Simulation summary

NaAlO2 (space group Pna21)
functional: DFT (r2SCAN)
mean on-site interatomic force constant (IFC) for Na: 64 N/m
mean on-site interatomic force constant (IFC) for Al: 465 N/m
mean on-site interatomic force constant (IFC) for O: 270 N/m

Zr₅CSb₃ (space group P6₃/mcm)
functional: DFT (r2SCAN)
remark: without LO-TO splitting
maximum zone-center phonon frequency (no LO-TO splitting): 608 cm-1

SmAuSn (space group P63mc)
functional: DFT (r2SCAN)
upper limit of the phonon spectrum: 166 cm-1
mean vibrational frequency: 103 cm-1
Debye temperature Θ_D based on the mean phonon frequency ⟨ω⟩: 197 K
maximum phonon gap: 0 cm-1
vibrational energy at 0 K: 19.1 meV atom⁻¹
c_V(298 K): 0.157 J/(g K)

SmCoGe2 (space group Cmcm)
functional: DFT (r2SCAN)
pressure coefficient of the highest-frequency mode: 4.0 cm-1/GPa
−d ln ω_max/d ln V: 1.46
min. Grüneisen γ (modes ≥ 50 cm-1): 0.6
B_0: 112 GPa